First-principles data

DFT (LDA) predicts that CrTiC2 (11-20) in R-3m (4.4 Å slab) (remark: doubtful: it includes the strain energy of another functional's geometry) has a surface energy per unit area of 3.6 J/m2.